| Formula | Symmetry | Case | Method | Remark | Magnetic moment per atom [Bohr magnetons per atom] |
|---|---|---|---|---|---|
| TiNi2Si2 | P4/mbm | on the lattice of MoNi2Si2 | HSE06 | doubtful | 0.07 |